Compound  Space group  System  Method  Remark  Result
tetragonal MnS  I-4m2, no. 119  substitutional P impurity at the S site, substitution level 1/16  DFT (r2SCAN)  doubtful  cell spin magnetic moment 0.027 Bohr magnetons; maximum local spin moment 4.128 Bohr magnetons
cubic Ca<sub>2</sub>Ta<sub>2</sub>O<sub>7</sub>  Fd-3m, no. 227  substitutional Pt impurity at the Ca site, substitution level 1/8  hybrid DFT (HSE06)  -  cell spin magnetic moment 2 Bohr magnetons